First-principles data

Compound & Space group & Case & Functional & Remark & Result \\
\hline
AuSnAs & P1, #1 & neutral As antisite on the Au site, 36-atom cell & AK13 & - & calculated gap between the highest occupied and lowest unoccupied levels 0.000 eV \\
LaPdIn4 & Cmcm & - & PET-OMat-S (machine-learned potential) & - & min. optical phonon freq. at Γ (imag. as negative) 43.26 1/cm \\
WMoSiGe3 & Cm, #8 & - & MACE-MPA-0 (machine-learned potential) & - & isotropic shear modulus μ (Hill approximation) 137.1 GPa; polycrystalline Young's modulus (Hill) 328.0 GPa; Poisson's ratio from the Hill-averaged bulk and shear moduli 0.196; speed of sound (longitudinal, polycrystalline) 6.114 km/s; v_t (polycrystal) 3.760 km/s; Debye characteristic temperature from elastic data 500.9 K \\
Hf2TiInN & P4/mmm, #123 & neutral Ti vacancy, 30-atom cell, from the pure elements & HSE06 & doubtful: it includes the strain energy of another functional's geometry & energy of formation 2.02 eV \\
InAu3Sn3 & R-3, #148 & - & SCAN+rVV10 & - & D(E) averaged from about 0.4 eV below to about 0.4 eV above E_F 0.401 states/eV per atom \\
SrPdTe(110) surface & I4_1md, #109 & 9.4 Å film & SCAN+rVV10 & - & E_vac − E_CBM 3.17 eV \\
Cu2Bi2O2SSe & P4mm, #99 & - & MACE-MPA-0+D3(BJ) (machine-learned potential) & - & cell volume per atom 16.4 Å³/atom \\
Co3Ni3Si4 & Pmm2 & Au substituting for Ni (next to 2 Co, 3 Ni and 6 Si), 1 in 12 & r2SCAN & - & substitution energy 1.14 eV \\